ωB97M-V//ωB97X-D3(BJ) run on process e⁻ + BH2(CF3) → BH2⁻ + CF3 (DEA, gas phase) (remark: not checked against measurements; a ground state's spin is unsure) finished: thermochemical threshold energy at 0 K = 4.23 eV
ωB97M-V//ωB97X-D3(BJ) run on gas-phase dissociative ionization e⁻ + HfCl3(OtBu) → HfCl3⁺ + OtBu + 2 e⁻ (remark: not checked against measurements) finished: thermochemical threshold energy at 0 K = 13.31 eV
CCSD(T)//ωB97X-D3(BJ) run on OH⁺ + WCl + 2e⁻ fragmentation channel of gas-phase WCl(OH) under electron impact (remark: not checked against measurements; a ground state's spin is unsure) finished: thermochemical threshold energy at 0 K = 18.03 eV
PBE0-D3(BJ)//ωB97X-D3(BJ) run on the gas-phase ion-pair formation e⁻ + phenol → C6H5O⁺ (SMILES Oc1[c]cccc1) + H⁻ + e⁻ (remark: not checked against measurements) finished: thermochemical threshold energy at 0 K = 12.46 eV
CCSD(T)//ωB97X-D3(BJ) run on gas-phase dissociative electron attachment e⁻ + HfF3(NMe2) → HfF3⁻ + NMe2 (remark: not checked against measurements) finished: thermochemical threshold energy at 0 K = 2.84 eV
ωB97M-V//ωB97X-D3(BJ) run on gas-phase dissociative ionization e⁻ + AlEt2Cl → AlEt2⁺ + Cl + 2 e⁻ (remark: not checked against measurements) finished: thermochemical threshold energy at 0 K = 11.27 eV
PBE0-D3(BJ)//ωB97X-D3(BJ) run on gas-phase dissociative ionization e⁻ + B(CH2Ph)Cl2 → B(CH2Ph)Cl⁺ (rearranged) + Cl + 2 e⁻ (remark: not checked against measurements) finished: thermochemical threshold energy at 0 K = 11.34 eV
r2SCAN-D4//ωB97X-D3(BJ) run on the gas-phase dissociative electron attachment e⁻ + HCOF → HCO⁻ + F (remark: not checked against measurements) finished: thermochemical threshold energy at 0 K = 4.90 eV
r2SCAN-D4//ωB97X-D3(BJ) run on gas-phase dissociative ionization e⁻ + norbornadiene → C7H7⁺ (SMILES C1=CC2C=C[C]1C2) + H + 2 e⁻, parent molecule: bicyclo[2.2.1]hepta-2,5-diene finished: thermochemical threshold energy at 0 K = 11.82 eV
r2SCAN-D4//ωB97X-D3(BJ) run on gas-phase dissociative electron attachment e⁻ + SiF3(OEt) → SiF3 + OEt⁻ (remark: not checked against measurements) finished: thermochemical threshold energy at 0 K = 3.54 eV
PBE0-D3(BJ)//ωB97X-D3(BJ) run on gas-phase dissociative electron attachment e⁻ + InMe3(NHMe2) → InMe2(NHMe2) + CH3⁻ (remark: not checked against measurements) finished: thermochemical threshold energy at 0 K = 2.81 eV
CCSD(T)//ωB97X-D3(BJ) run on gas-phase ion-pair formation e⁻ + Ga(MeCp) → Ga⁺ + MeCp⁻ + e⁻ (remark: not checked against measurements) finished: thermochemical threshold energy at 0 K = 7.90 eV
r2SCAN-D4//ωB97X-D3(BJ) run on the gas-phase dissociative ionization e⁻ + Ti(CF3)(OMe)3 → Ti(OMe)3 + CF3⁺ + 2 e⁻ (remark: not checked against measurements) finished: thermochemical threshold energy at 0 K = 11.78 eV
r2SCAN-D4//ωB97X-D3(BJ) run on the gas-phase dissociative ionization e⁻ + HNiPr2 → (CH3)2CHNHCH(CH2)CH3⁺ (rearranged) + H + 2 e⁻, parent molecule: diisopropylamine finished: thermochemical threshold energy at 0 K = 8.47 eV
PBE0-D3(BJ)//ωB97X-D3(BJ) run on gas-phase ion-pair formation e⁻ + PO(OMe) → P(OMe)⁺ + O⁻ + e⁻ (remark: not checked against measurements) finished: thermochemical threshold energy at 0 K = 13.53 eV
B2GP-PLYP-D3(BJ)//ωB97X-D3(BJ) run on gas-phase dissociative electron attachment e⁻ + In(EtCp)Me2 → In(EtCp)Me + CH3⁻ (remark: not checked against measurements) finished: thermochemical threshold energy at 0 K = 2.50 eV
r2SCAN-D4//ωB97X-D3(BJ) run on dissociative electron attachment to gas-phase V(OH)3 forming OH⁻ and V(OH)2 (remark: not checked against measurements) finished: thermochemical threshold energy at 0 K = 2.44 eV
ωB97M-V//ωB97X-D3(BJ) run on polar dissociation of an isolated C2F3I molecule to C2F3⁺ and I⁻ by electron impact, parent molecule: trifluoroiodoethylene (remark: not checked against measurements; a ground state's spin is unsure) finished: thermochemical threshold energy at 0 K = 9.82 eV
CCSD(T)//ωB97X-D3(BJ) run on process MoOF4(g) + e⁻ → MoF4(g) + O⁺(g) + 2e⁻ (remark: not checked against measurements; some of this molecule's thresholds have a large triples correction) finished: thermochemical threshold energy at 0 K = 19.51 eV
B2GP-PLYP-D3(BJ)//ωB97X-D3(BJ) run on gas-phase dissociative electron attachment e⁻ + SnMe3(CF3) → SnMe2(CF3)⁻ + CH3 (remark: not checked against measurements) finished: thermochemical threshold energy at 0 K = 0.60 eV
B2GP-PLYP-D3(BJ)//ωB97X-D3(BJ) run on gas-phase ion-pair formation e⁻ + Ru(Me-amd)(CO) → Ru(CO)⁺ + Me-amd⁻ + e⁻, Me-amd: N,N'-dimethylacetamidinato (remark: not checked against measurements) finished: thermochemical threshold energy at 0 K = 9.54 eV
ωB97M-V//ωB97X-D3(BJ) run on the gas-phase ion-pair formation e⁻ + InMe(dmp) → In(dmp)⁺ + CH3⁻ + e⁻, dmp: 3-dimethylaminopropyl (remark: not checked against measurements) finished: thermochemical threshold energy at 0 K = 7.59 eV
CCSD(T)//ωB97X-D3(BJ) run on the gas-phase dissociative ionization e⁻ + WO2Br → WO2⁺ + Br + 2 e⁻ (remark: not checked against measurements; some of this molecule's thresholds have a large triples correction) finished: thermochemical threshold energy at 0 K = 12.80 eV
PBE0-D3(BJ)//ωB97X-D3(BJ) run on the gas-phase dissociative ionization e⁻ + CoOCl2 → CoCl2⁺ + O + 2 e⁻ (remark: not checked against measurements) finished: thermochemical threshold energy at 0 K = 12.06 eV